Task: estimate the r²SCAN on r²SCAN+rVV10 geometries result for a surface Ta atom (bonded to 5 N, and to As of the adsorbate; 0.6 Å below the adsorbate-free surface's top heavy atom) beside intact adsorbed AsH3 on bare cubic TaN(100), distorted (coverage 0.65 per nm²) (remark: the thin slab distorts; the surface is metastable, as it has a lower form; at best metastable, as a reacted form is lower).
Answer: Q_Bader of Ta (ground state) 1.78 e and Bader charge of Ta with the core hole (hole charge included) 1.27 e

Task: estimate the r2SCAN result for an added Ta atom in organosilicate glass (SiCOH), methyl-to-silicon ratio 2:3 (charge +1, mean over cells' lowest sites) (remark: the glass is a bond-switching model).
Answer: net Bader charge of Ta 2.38 e and M_tot 0.0 Bohr magnetons